DFT results

Formula, Symmetry, Case, Theory, Calculated smallest direct gap [eV]
GeSbTe, Pnna, "sheet, 1 layer", r2SCAN+D3(BJ), 1.585